Computed values

| compound | symmetry | method | remark | result |
|---|---|---|---|---|
| Ag2CdGeS3Se | Cm | HSE12s | without LO-TO splitting | maximum zone-center phonon frequency (no LO-TO splitting) 383 1/cm |
| WZrTe4 | R3m | HSEsol | - | computed band gap 0.00 eV |
| BaAg2Pb2 | I4/mmm | LDA+SOC | - | near-Fermi-level density of states (DOS, window half-width ≈ 0.2 eV) 0.388 states/eV per atom |
| Zr2NbTe2 | I4/mmm | HSE06+D3(BJ) | without LO-TO splitting | maximum zone-center phonon frequency (no LO-TO splitting) 244 1/cm |
| LaY3Ag2 | P4/mmm | WC | - | computed band gap 0.00 eV |
| TiAu4Al | Cmmm | r²SCAN | - | lowest q = 0 optical phonon frequency ν_opt (minus sign if imaginary) 35.51 1/cm |
| LaLuO3 | P3m1 | PET-OMat-S (machine-learned potential) | without LO-TO splitting | maximum zone-center phonon frequency (no LO-TO splitting) 515 1/cm |
| CaAlF6 | Fm-3m | PET-MAD-S 1.6 (machine-learned potential) | - | Voigt–Reuss–Hill shear modulus 22.59 GPa; Young's modulus (Voigt–Reuss–Hill average) 60.69 GPa; elastic constant C11 159.9 GPa; elastic constant C12 16.78 GPa; elastic constant C44 7.68 GPa; ν_H 0.343 |